Calculated properties

GGA-PBEsol predicts that BaSr3Pd in Pm-3m, cubic has a bulk modulus K of 20 GPa.

HSE06 predicts that the (101) surface of Hf4NiSi in P4/mcc (8.0 Å film) has a DOS near E_F (about ±0.2 eV) of 0.648 states/eV per atom.